Simulation summary

Q: What does DFT (r2SCAN) give for W_Ga defect near the interface between amorphous HfO2 and the amorphous InGa3Zn2O8 beneath it (depth in a-InGa3Zn2O8 = 4.0 Å, relative to interface 1) (remark: one site in one model; shallow levels aren't counted; includes a wider rearrangement of the stack)?
A: The thermodynamically stable charge state for all Fermi levels in the gap of amorphous InGa3Zn2O8 is 3 e.

Q: What does DFT (r2SCAN) give for defect complex of Ti_Ga and H near the interface of amorphous Al2O3 on amorphous InGa3Zn2O8 (depth in a-InGa3Zn2O8 = 2.2 Å, relative to interface 1) (remark: one site in one model; shallow levels aren't counted)?
A: The thermodynamically stable charge state for all Fermi levels in the gap of amorphous InGa3Zn2O8 is 2 e.